DFT results

RbPrSiSe4 [P21]
functional: r2SCAN+rVV10
formation enthalpy: -1.5 eV/atom

WSBr [F-43m]
functional: r2SCAN+rVV10
formation enthalpy: -0.7 eV/atom

KYHf3CN4 [P6_3mc]
functional: r²SCAN
formation enthalpy: -1.5 eV/atom

Al2CTe [Pna21]
functional: HSEsol
formation enthalpy: -0.3 eV/atom

Be12BC5 [P4/nmm]
functional: r²SCAN
formation enthalpy: -0.2 eV/atom

GaAlO3 [Pnma]
functional: r²SCAN
formation enthalpy: -2.7 eV/atom

Cs3AlBi2 [Immm]
functional: r2SCAN+rVV10
formation enthalpy: -0.5 eV/atom

Bi2OSe2 [P4/nmm]
functional: r2SCAN+rVV10
formation enthalpy: -0.7 eV/atom

PdRe2O8 [Fddd]
functional: vdW-DF3-opt2
formation enthalpy: -1.4 eV/atom

Ni2Be11 [I-43m]
functional: r²SCAN
formation enthalpy: -0.2 eV/atom

Cs2ZnPb [P63/mmc]
functional: HSE
formation enthalpy: -0.1 eV/atom

Na2SnBi [P4/mmm]
functional: r2SCAN+rVV10
formation enthalpy: -0.3 eV/atom